crystal & space group & case & theory & remark & result \\
\hline
monoclinic zirconium(IV) oxide & P2$_{1}$/c & Be-for-Zr substitution (Be$_{Zr}$), net charge 0 e & r2SCAN & metastable, as the same atoms form a lower defect & Bader charge of O (one atom 1.7 Å from the defect's centre) -1.44 e; Bader charge of O (mean over 2 atoms 1.8 Å from the defect's centre) -1.47 e; Bader charge of O (one atom 2.3 Å from the defect's centre) -0.68 e; Bader charge of O (one atom 2.4 Å from the defect's centre) -0.74 e; Bader charge of O (one atom 2.7 Å from the defect's centre) -1.30 e; Bader charge of O (one atom 2.8 Å from the defect's centre) -1.30 e \\
an Al vacancy near the interface of SiO2 on the polar faces of Al0.25Ga0.75N & - & 5.8 Å into the Al0.25Ga0.75N from interface 1, the metal face, (0001), of Al0.25Ga0.75N against SiO2, at a site bonded to 4 N & HSE06 & one site in one model; not converged with the cell's size; this method missed its lab check & effective correlation energy U (charge -1) 0.34 eV \\
amorphous In-Ga-Zn oxide (In:Ga:Zn = 1:1:4) & - & Zn atom (bonded to 4 O; 2.80 Å from the defect) at interstitial H (charge -1; as a hydroxyl; nearest metals Ga at 2.4 Å, Ga at 2.6 Å, Ga at 2.6 Å, Zn at 2.7 Å and Zn at 2.8 Å) & r2SCAN & not checked against measurements; a learned potential made the glass; it may ionize in a larger cell; metals trap two of the electrons, and in HSE06 such forms are almost never as stable as charge +1; includes a lasting rearrangement of the glass; without the cell's charged background, about 0.2 eV higher per unit of positive charge; with the core hole its sign may differ & initial-state Zn 1s binding-energy shift (relative to its element's mean in the defect-free film) 0.35 eV; initial-state Zn 1s binding-energy shift (relative to the same atom without the defect) 0.48 eV \\
SiBr$_{2}$Cl* dissociation to SiBrCl* and Br* on C54-phase TiSi$_{2}$(131) with mixed Si/Ti termination (indexed with a < b < c) & - & - & harmonic transition-state theory on optB88-vdW//rev-vdW-DF2 & the same calculation in rev-vdW-DF2 missed its lab check on barriers; the saddle is mainly another motion than the bond's breaking; further bonds break past the saddle & log10 of the forward rate constant in s⁻¹ (200 °C) 7.1; log10 of the forward rate constant in s⁻¹ (300 °C) 8.0; log10 of the forward rate constant in s⁻¹ (400 °C) 8.6; log10 of the backward rate constant in s⁻¹ (300 °C, per site at unit coverages) -1.9 \\
surface-hydroxylated (0001) α-Al$_{2}$O$_{3}$ (areal density of bridging OH = 15.3 nm⁻²) & - & C atom (in a molecule with no bond to the surface; bonded to H and 2 C; one of 3 alike) of intact adsorbed Ir(acac)3, at a coverage of 0.73/nm² & r²SCAN ΔSCF on r²SCAN+rVV10 geometries & its lab check passed, but had no case like this & core-level C 1s binding energy (from the vacuum level of the adsorbate-free surface, calibrated to one measured line) 288.73 eV \\
3C-SiC & F-43m & Mg on Si's site, 3C polytype, charge 0, spin 1, about C3v symmetry, nucleus: C with 4 Si at 1.88 to 1.89 Å, 2.92 Å from the atom with the most spin, mean of 6 alike & HSE06 & - & isotropic ¹³C hyperfine coupling a 5.20 MHz; axial ¹³C hyperfine coupling b (A∥ = a + 2b) 2.67 MHz; net spin on the atom (in its Voronoi cell) 0.047 electrons; net s spin on the atom (in its PAW sphere) 0.002 electrons; net p spin on the atom (in its PAW sphere) 0.028 electrons \\
Si(100)(2×1) with two Br atoms per dimer (one on each Si) & - & etch step (*Si)2(*SiBr)SiBr + Cl2(g) → (*Si)2SiBrCl + *SiBrCl (Cl2 breaking the Si-Si dimer bond), simulation box with 1.18 nm² in-plane area & transition-state theory on HSE06-D3(BJ)//r²SCAN+rVV10 & r2SCAN+rVV10 missed its lab check on barriers; a lower path may exist & log10 of the rate of crossing the barrier in s⁻¹ (from the gas at 1 Torr, per free site, 25 °C) -12.8; log10 of the rate of crossing the barrier in s⁻¹ (from the gas at 1 Torr, per free site, 250 °C) -6.2; log10 of the rate of crossing the barrier in s⁻¹ (from the gas at 1 Torr, per free site, 600 °C) -2.6; log10 of the rate constant of crossing the barrier in s⁻¹ (from the adsorbed state, 25 °C) -6.3; log10 of the rate constant of crossing the barrier in s⁻¹ (from the adsorbed state, 250 °C) 1.4 \\
third transition state in the aqueous cleavage of the Si-Si bond of Si(SiH3)(OH)2-SiH3 (a cluster model of silicon) by F⁻ & - & 2 further explicit waters, etchant at 1 mol/L, associative path; at this point: H transfer & ωB97M-V/SMD//B3LYP-D4 & - & intrinsic atomic orbital charge on the central Si 1.56 e; intrinsic atomic orbital charge on the leaving Si -0.11 e \\
fully oxygen-covered TiN(111), with the O adatoms extending the N sublattice and a third of them carrying H & - & C atom (in C7H18NSi, which has no bond to the surface; bonded to 3 H and Si; C-Si 1.85 Å; one of 2 alike) of reacted trimethyl(pyrrolidino)silane (turned into C7H18NSi (with H from the slab, with no bond to the surface)), at a coverage of 1.08/nm² & r²SCAN ΔSCF on r²SCAN+rVV10 geometries & not checked against measurements; an idealized termination; other products may be lower; the hole is probably overscreened in this small cell; a charge-transfer final state, so the main line may lie higher & core-level C 1s binding-energy shift (relative to C bonded to 3 H and Si in gaseous SiMe3(NC4H8), after adding the adsorbate-free surface's work function) -0.24 eV \\
1T-hafnium(IV) sulfide & P$\bar{3}$m1 & Ti-for-Hf substitution (Ti$_{Hf}$) & r²SCAN+rVV10 & - & distance from the Ti atom to its nearest neighbour, S (charge 0) 2.45 Å; displacement of the Ti atom from the lattice site (charge 0) 0.01 Å; distance from the Ti atom to its nearest neighbour, S (charge -1) 2.48 Å; displacement of the Ti atom from the lattice site (charge -1) 0.01 Å \\
heavily As-doped ZnO (P6₃mc) at a doping level of 5.9×10²⁰ cm⁻³ (1.39% of Zn replaced) & - & neutral dopant superlattice, lattice fixed at the undoped r2SCAN value, C$_{s}$ site, without SOC & LAK on r²SCAN geometries & not checked against measurements; another form is close in energy, and other methods may prefer it & Fermi level above the conduction band edge 0.732 eV \\
gaseous Fe(CO) & - & name: carbonyliron & binary-encounter-Bethe (BEB) theory on G0W0 levels//ωB97X-D3(BJ) & not checked against measurements; a ground state's spin is unsure & total electron-impact ionization cross section at 8 eV 0.371 Å²; total electron-impact ionization cross section at 10 eV 0.974 Å²; total electron-impact ionization cross section at 12 eV 1.58 Å²; total electron-impact ionization cross section at 15 eV 2.38 Å²; total electron-impact ionization cross section at 20 eV 3.71 Å²; total electron-impact ionization cross section at 30 eV 5.64 Å² \\
hexagonal lanthanum sesquioxide & - & vanadium-for-La substitution, spin magnetic moments of 1 and 0 μB in charge states +3 and +2, respectively & HISS & the host itself traps this carrier about as well; this method missed its lab check & transition level above valence band (+3/+2) 1.05 eV; transition level below conduction band (+3/+2) 4.84 eV \\
fcc Cu symmetric tilt Σ5 (310)/[001] GB with Fe solute & - & one solute per 0.81 nm² of boundary area & PBEsol & only its sign in r2SCAN was checked against measurements & Rice-Wang change in the work of separation per solute atom (negative if embrittling) (solute left where the cleavage finds it) 0.50 eV \\
amorphous LaAlO3 & - & reaction Al-O + CH3OH → Al-OCH3 + H-O of one molecule with one Al-O bond, at one 1.81 Å bond picked as typical, with the attacked Al bonded to 4 O, and the leaving O to 2 Al and 2 La at angles of 94°, 97° and 158° to the bond & r²SCAN+rVV10 & a learned potential made the glass; other bonds change too; the attacked bond doesn't fully break & zero-point correction to the reaction energy (from the free gas and the empty glass) 0.13 eV \\
aqueous cleavage of the Si-P bond of SiH2(OH)-PH2 (a cluster model of phosphorus-doped silicon) by F⁻ with NH4⁺ & - & with 3 extra waters treated explicitly, 1 mol L⁻¹ preassembled etchant, via an associative path other than the lowest path identified & PBE0-D3(BJ)/SMD//B3LYP-D4 & this method missed its lab check & Gibbs energy barrier at 25 °C (largest rise from the reactants or any minimum reached first) 53.7 kJ/mol \\